Calculated properties

| Crystal | Case | Functional | Remark | ¹¹⁵In NQCC (C_Q) [MHz] |
|---|---|---|---|---|
| amorphous InGaZnO<sub>4</sub> | In atom (bonded to 6 O at 2.08 to 2.38 Å), defect-free, quenched sample 2 | LAK on r²SCAN geometries | such values missed their lab check, which had only other elements; a learned potential made the glass | 186 |